Computed values

Task: estimate the PBEsol on r2SCAN+rVV10 geometries result for a free-standing rutile (P42/mnm) GeO2(101) slab with 2 cation layers (zero adsorbate coverage) (remark: not checked against measurements; the film left that phase as it relaxed, and what it became depends on the search).
Answer: surface excess energy per unit area relative to the parent crystal, averaged over both sides 1.046 J/m^2, energy above the bulk P42/mnm rutile phase 756.4 meV per cation and vacuum-level difference ΔE_vac between the two sides (absolute value) 0.00 eV

Q: What does one-shot HSE06 on r2SCAN+rVV10 orbitals and geometries give for a freestanding (100)-oriented ZrO2 thin film 8 cation layers thick, cut from the ferroelectric orthorhombic Pca2_1 phase (c as the polar axis, lateral cell dimensions optimized, areas of the unrelaxed slab, no adsorbates) (remark: not checked against measurements; the film left that phase as it relaxed, and what it became depends on the search)?
A: The surface excess energy per unit area relative to the parent crystal, averaged over both sides is 1.048 J/m^2 and the energy measured from that of the bulk P21/c monoclinic structure is 272.9 meV per cation.

Task: estimate the r2SCAN+rVV10 result for a freestanding (011)-oriented Hf0.5Zr0.5O2 thin film 8 cation layers thick, cut from the ferroelectric orthorhombic Pca2_1 phase (polar c axis, layer-by-layer Hf/Zr ordering, OH⁻ and H⁺ adsorbed on the positive and negative faces respectively, each at 2 per 37 Å²) (remark: not checked against measurements; includes the effect of the field from its faces' net charge).
Answer: surface excess energy per unit area relative to the parent crystal and gaseous H2O at 0 K, averaged over both sides 1.196 J/m^2 and ΔE vs. bulk m-phase (P21/c) and free H2O at 0 K 388.5 meV per cation

Q: What does r2SCAN on r2SCAN+rVV10 geometries give for a freestanding (001)-oriented HfO2 thin film 6 cation layers thick, cut from the ferroelectric orthorhombic Pca2_1 phase (polar axis: c, cell area: 26 Å², HCl uptake: 2 per face per cell, face labels: as-cut polarization) (remark: not checked against measurements; the film left that phase as it relaxed, and what it became depends on the search)?
A: The surface excess energy per unit area relative to the parent crystal and gaseous HCl at 0 K, averaged over both sides is -0.072 J/m^2 and the ΔE vs. bulk m-phase (P21/c) and free HCl at 0 K is 42.0 meV per cation.